SiMe4 adsorbed on Si(100)-(2×1), with one H on each dimer atom, coverage 0.85 per nm², intact; HSE06-D3//r2SCAN+rVV10 (remark: not checked against measurements); adsorption energy (negative if bound) -0.39 eV
W(CO)6/α-quartz SiO2(0001) (bare, Si–O–Si-terminated), coverage 0.70 per nm², intact; r2SCAN+rVV10 (remark: not checked against measurements); adsorption energy (negative if bound) -0.37 eV
atomic F adsorbed on aminated monoclinic HfO2(001), with 3.8 bridging NH2 and 3.8 bridging OH per nm², coverage 0.95 per nm²; r2SCAN+rVV10 (remark: not checked against measurements; the surface is metastable, as it has a lower form; a bond of the surface opens); adsorption energy (negative if bound) -3.31 eV; adsorption energy (against half a free F2 molecule) -2.45 eV
AlMe2(OiPr) adsorbed on hydroxylated α-Al2O3(0001), with 15.3 bridging OH per nm², coverage 0.73 per nm², intact; HSE06-D3//r2SCAN+rVV10 (remark: not checked against measurements; counts from the monomer, though the vapour can be largely dimers); adsorption energy (negative if bound) -2.35 eV
CH3CH(CH3)CHC(CH3)CH3 adsorbed on the Ru(10-11) surface; rev-vdW-DF2 (remark: this method missed its lab check); adsorption energy (negative if bound) -1.50 eV; formation energy (against CH4(g) and H2(g)) 3.57 eV